DFT results

Calculations on the (010) monoclinic Na2HOBr surface (P2_1/m) (7.4 Å thin film) with HISS+SOC (remark: doubtful: it includes the strain energy of another functional's geometry) yield a surface energy of 0.29 J/m2. Calculations on the (101) tetragonal Sc5ZrIn4 surface (P4/mmm) (9.7 Å thin film) with LDA (remark: doubtful: it includes the strain energy of another functional's geometry) yield a surface energy of 1.54 J/m2. With r2SCAN+D3(BJ)-ATM, we obtain for the (11-20) hexagonal Ti2PdN surface (P6_3/mmc) (5.9 Å thin film) (remark: doubtful: it includes the strain energy of another functional's geometry) a surface energy of 2.44 J/m2. With HSE06, we obtain for the (110) tetragonal Y5CuTe4 surface (I4/m) (13.4 Å thin film) (remark: doubtful: it includes the strain energy of another functional's geometry) a surface energy of 0.54 J/m2. Calculations on the (10-10) hexagonal Ti3Cu4Si2 surface (P-62m) (10.5 Å thin film) with PBEsol yield a surface energy of 2.47 J/m2. Calculations on the (010) orthorhombic MgMnZn6 surface (Amm2) (8.3 Å thin film) with PBEsol yield a surface energy of 1.09 J/m2. Calculations on the (100) surface of Rh8Pt (I4/mmm) (8.1 Å film) with TM (remark: doubtful: it includes the strain energy of another functional's geometry) yield a surface energy of 3.05 J/m2. Calculations on the (110) surface of Ta2Ru3 (I4/mmm) (6.7 Å film) with r²SCAN yield a surface energy of 2.59 J/m2.